Task: estimate the HSE06 result for rhombohedral TlSbO3 (No. 148) (remark: doubtful: it relaxed to a cell whose proportions differ from the given one's by over 8%).
Answer: calculated largest Eg near the Fermi energy 3.809 eV and calculated gap between the highest occupied and lowest unoccupied levels 3.809 eV